Computed values

Within r2SCAN-D4//PBE0-D3(BJ), the gas-phase reaction HfF4(NCMe) → HfF4 + MeCN (NCMe: acetonitrile) (remark: not checked against measurements) is found to have a ΔH_diss(298 K) of the bond of 75.1 kJ mol⁻¹.
Within r2SCAN+rVV10, a regular Si-N bond near the interface of Si3N4 on Si(001) (0.5 Å into the Si from interface 1, total charge 0, reaction: Si-N + H2O → Si-OH + H-N) (remark: one path at one site in one model; not checked against measurements) is found to have a reverse activation energy of 0.59 eV.
a free-standing (101) slab of polar orthorhombic (Pca21) HfO2 with 8 cation layers (polar axis along c, N-for-O substitution on the positive face and H⁺ adsorption on the negative face, 1 of each per 36 Å² cell) was studied in r2SCAN+rVV10 (remark: not checked against measurements), where its surface stress f along the 5.01 Å cell axis (f > 0 for tension) equals -0.49 N/m, its surface stress in the in-plane direction orthogonal to the 5.01 Å edge of the surface cell (positive values tensile) equals 4.33 N/m and its magnitude of the surface shear stress along the 5.01 Å cell edge equals 0.38 N/m.
Within rev-vdW-DF2, the Ru(CH2C(CH)CH2)(CO)3 adsorbate on the Ru(10-11) slab (remark: this method missed its lab check) is found to have a formation energy w.r.t. Ru(s) + CH4(g) + H2O(g) + H2(g) of 5.90 eV.
Within r2SCAN, an In atom (with a share of the trapped electrons; neighbours O at 2.13, 2.20, 2.21 and 2.40 Å; nearest metal Ga at 2.66 Å; 1.93 Å from the defect) at an O vacancy (charge 0; the missing O was bonded to 1 In and 2 Ga; nearest metals Ga at 1.4 Å, In at 1.9 Å, Ga at 2.0 Å, In at 3.5 Å and In at 3.6 Å) in amorphous InGaZnO_x (In/Ga/Zn molar ratio 4/1/1) (remark: not checked against measurements; a learned potential made the glass; with the core hole its sign may differ) is found to have an In 1s binding energy shift without final-state effects, relative to the In average in the defect-free film of 0.12 eV and an initial-state In 1s core-level binding energy shift relative to the same atom in the defect-free structure of -0.06 eV.
Within r2SCAN+rVV10//rev-vdW-DF2, the reaction CHNH* → CH* + NH* on Si-terminated IrSi(011) (axes b < a < c) (remark: the same calculation in rev-vdW-DF2 missed its lab check) is found to have an E_TS − E_IS, with the adsorbed reactant as initial state of 1.84 eV.
Within PBE0-D3(BJ)//ωB97X-D3(BJ), the gas-phase dissociation AsH2(vinyl) → AsH(vinyl) + H (remark: not checked against measurements) is found to have a bond cleavage energy at 0 K of 2.84 eV.
CH3NC adsorbed on Co(0001) was studied in optB88-vdW//rev-vdW-DF2 (remark: the same calculation in rev-vdW-DF2 missed its lab check), where its E_f [CH4(g)/NH3(g)/H2(g) reference] equals 2.32 eV.
the reaction Ni(tmeda)Cl2(g) + 5/2 SiH4(g) → NiSi2(s) + tmeda(g) + 1/2 SiCl4(g) + 5 H2(g) (tmeda: tetramethylethylenediamine) was studied in rev-vdW-DF2 (remark: this method missed its lab check, putting depositions too far uphill), where its ΔE_elec of reaction equals -2.37 eV, its reaction Gibbs energy at 200 °C with all gaseous species at partial pressures of 1 bar equals -4.26 eV, its reaction Gibbs energy at 300 °C with all gaseous species at partial pressures of 1 bar equals -4.60 eV and its reaction Gibbs energy at 400 °C with all gaseous species at partial pressures of 1 bar equals -4.96 eV.
a free-standing (011) slab of polar orthorhombic (Pca21) Hf0.5Zr0.5O2 with 8 cation layers (P ∥ c, alt. Hf/Zr planes, O swapped for NH on both sides, 3 per side per 37 Å²) was studied in PBEsol on r2SCAN+rVV10 geometries (remark: not checked against measurements), where its polymorph energy of the bulk from which the slab was cut, measured from the monoclinic (P21/c) bulk equals 55.2 meV per cation.
Within r2SCAN, F in an interstitial site at the commensurate MoSi2(110)/TiN(111) interface, MoSi2 in its tetragonal form and TiN with N termination (1 solute per 0.71 nm², 4:9 surface unit cell match, twist angle 0.1°, TiN strain 0.9% and 0.6%) (remark: not checked against measurements; an idealized interface, with no sites tried inside the TiN; the fracture surfaces are metastable) is found to have an E_seg^FS, interstitial solute from bulk MoSi2 to the MoSi2 fracture surface (negative = bound) of -6.88 eV.
Within ωB97M-V//ωB97X-D3(BJ), the gas-phase dissociative electron attachment e⁻ + Hacac → CH3CCHC(O)CH3 + OH⁻ (parent molecule: acetylacetone (enol)) (remark: not checked against measurements) is found to have a 0 K thermochemical threshold energy of 3.47 eV.
the gas-phase reaction [Hf(SH)4]2 → 2 Hf(SH)4 was studied in a collision-limit estimate on r2SCAN-D4//PBE0-D3(BJ) (remark: not checked against measurements), where its log₁₀ of the upper-bound high-pressure-limit rate coefficient in s⁻¹ at 200 °C equals 7.7, its log₁₀ of the upper-bound high-pressure-limit rate coefficient in s⁻¹ at 300 °C equals 9.9 and its log₁₀ of the upper-bound high-pressure-limit rate coefficient in s⁻¹ at 400 °C equals 11.5.
Within rev-vdW-DF2, the decomposition AlFI2* → AlFI* + I* over Al-terminated γ-TiAl(110) is found to have a d_TS(Al-I), breaking bond of 3.33 Å, an imaginary frequency of the transition state (magnitude, rigid slab) of 32 cm⁻¹, a total net Bader charge of the adsorbed species in the TS geometry of -1.37 e and a ΔZPE‡ (forward) of -0.01 eV.
Within ωB97M(2)//PBE0-D3(BJ), the gas-phase reaction [ZnMe(OH)]2 → 2 ZnMe(OH) (remark: not checked against measurements) is found to have an enthalpy of dissociation at 298 K of 140.2 kJ mol⁻¹.
A Si_N-V_N pair in β-silicon nitride in P63/m (N sites with 3 Si ligands, mean bond length 1.74 Å, and 3 Si ligands, mean bond length 1.74 Å, net spin moment 0 μB when the charge is -2 and 1 μB when it is -3) was studied in HISS (remark: this method missed its lab check), where its triple acceptor level (-2/-3) above E_v equals 6.15 eV and its triple acceptor level (-2/-3) below E_c equals 0.47 eV.
the gas-phase reaction BH2OCH(CH2N(CH3)2)(CH3) → CH3N(CH3)CH2CHCH2 + BH2OH was studied in transition-state theory on CCSD(T)//PBE0-D3(BJ) with Lindemann falloff (remark: the same calculation in ωB97M-V missed its lab check on main-group rates), where its log10 of the rate constant in s⁻¹ at 300 °C in 100 Pa of N2 equals -10.5.
The reaction C6H9* + H2 → hexyne + H* at a full inhibitor layer of 3-hexyne (bound by hexyne → C6H9* + ½ H2; 3.3 per nm²) on clean Mo(110) (in-plane cell area 1.54 nm²) was studied in RPBE//r2SCAN+rVV10 (remark: r2SCAN+rVV10 missed its lab check on layers' densities and losses; a lower path may exist; the reference surface relaxed to a lower form; the saddle covers only part of the step; the saddle may be that of another motion; the top comes before the co-reactant splits), where its activation barrier from the adsorbed state equals 0.50 eV and its transition-state energy relative to the separated reactants equals 0.71 eV.
Within DD-RSH-CAM, interstitial Ru in HfSiO4 in I41/amd (remark: a lower state may be missing; the carriers may be the host's own; a charge may not be stable; a further charge may be stable; this method missed its lab check) is found to have a lowest charge state that is stable of -4 e.
(CH3)3CNH2* → CH3C(CH3)CH3* + NH2* on N/Ti-terminated TiN(100) was studied in RPBE//rev-vdW-DF2, where its E_TS − E_IS, with the adsorbed reactant as initial state equals 1.69 eV and its E_TS relative to the gas-phase reactant equals 1.59 eV.
Within ωB97M-V//ωB97X-D3(BJ), the electron-induced loss of a singly charged hydrogen cation from gas-phase GaH(NH2)2 leaving neutral Ga(NH2)2 and 2 free electrons (remark: not checked against measurements) is found to have a 0 K thermochemical threshold energy of 17.01 eV.
A Ga atom (neighbours O at 1.88, 1.94, 1.97 and 1.98 Å; H at 1.68 Å; nearest metal Ga at 2.81 Å; 1.68 Å from the defect) at interstitial H (charge -1; as H on metal; nearest metals Ga at 1.7 Å, Ga at 2.0 Å, Ga at 2.5 Å, Zn at 2.9 Å and Ga at 3.1 Å) in amorphous Ga-Zn mixed oxide with a molar Ga-to-Zn ratio of 5:1 was studied in HSE06 on r2SCAN geometries (remark: such values missed their lab check; a learned potential made the glass; usually not the lowest form at this charge), where its C_Q(⁷¹Ga) equals -10.3 MHz and its electric field gradient asymmetry parameter equals 0.73.
Within r2SCAN+rVV10, Y-doped orthorhombic Pbcn HfO2 with 6.25% of cation sites doped and charge-compensating O vacancies on 1.56% of O sites (fully relaxed Hf30Y2O63 supercell, one special quasi-random structure) is found to have an effective coordination number of Y of 5.4, a mean Y bond length of 2.224 Å, an effective coordination number of Hf of 5.7, a mean Hf bond length of 2.078 Å, an effective coordination number of O of 2.9 and a mean O bond length of 2.084 Å.
Within r2SCAN, an O atom (bonded to 3 Ga at 1.83 to 1.91 Å) (the higher in coupling of 2 such) in amorphous Ga2O3 (defect-free, quenched sample 2) (remark: such values missed their lab check; a learned potential made the glass) is found to have a ¹⁷O quadrupole coupling constant (C_Q) of 6.19 MHz and an electric field gradient asymmetry parameter of 0.25.